First-principles data

PET-OMat-S (machine-learned potential) predicts that Y2ScNb [Pmm2] has a K_0 of 58 GPa.
PBEsol predicts that Hg2SSe [P3m1] (remark: without LO-TO splitting) has a maximum zone-center phonon frequency (no LO-TO splitting) of 268 cm⁻¹.
LDA predicts that SnGe [Fm-3m] (remark: without LO-TO splitting) has a maximum zone-center phonon frequency (no LO-TO splitting) of 140 cm⁻¹.
PBEsol predicts that NiMoSi [P-62m] (under an applied pressure of 3 GPa) has a density of states within about 0.2 eV of the Fermi energy of 0.949 states/eV per atom.